Compound; Symmetry; Case; Functional; Net spin on the atom (in its Voronoi cell) [electrons]; Net s spin on the atom (in its PAW sphere) [electrons]; Net p spin on the atom (in its PAW sphere) [electrons]
diamond cubic Si; Fd-3m; Sn on Si's site next to Zn on Si's site, charge -1, spin 1/2, about C3v symmetry, nucleus: Si with 4 Si at 2.35 to 2.36 Å, 7.67 Å from the atom with the most spin, mean of 3 alike; hybrid DFT (HSE06); 0.013; 0.001; 0.005